Calculated properties

N1 S3 Tb3 in Pnma by r2SCAN+rVV10 (remark: 4f levels left out) -> theoretical E$_{gap}$ 1.6 eV